V5Ir (Cmmm) / r2SCAN meta-GGA / atomic volume 13 Å^3/atom
intermetallic Mg2In6Sn (C2/m) / r²SCAN+rVV10 / atomic volume 24 Å^3/atom
Tl3SiTe3 (P-1) / r²SCAN+rVV10 / atomic volume 34 Å^3/atom
CaMg8Cu4 (I4/mmm) / r²SCAN+rVV10 / atomic volume 19 Å^3/atom
Nb2S (niobium sulfide) (P4/nmm) / r2SCAN meta-GGA / atomic volume 18 Å^3/atom
BaSnS3 (Pnma) / r2SCAN meta-GGA / atomic volume 25 Å^3/atom
Hf2In2AlC4 (hafnium indium aluminum carbide) (P63/mmc) / r2SCAN meta-GGA / atomic volume 14 Å^3/atom
Ru2SiB2 (I4/mmm) / r2SCAN meta-GGA / atomic volume 10 Å^3/atom